| Crystal | Symmetry | Functional | Calculated band gap [eV] |
|---|---|---|---|
| Ag2AlTe4Zn | Fmm2, #42 | r²SCAN+SOC | 0.00 |
| CoRu5Sn6 | C2/m | DFT-LDA | 0.00 |